At the SevenNet-l3i5 (machine-learned potential) level, a selenium substitutional on phosphorus (site 5 of 5) in Al₆P₅Sb (P3m1) (1 out of 15) shows a substitution energy of -0.15 eV.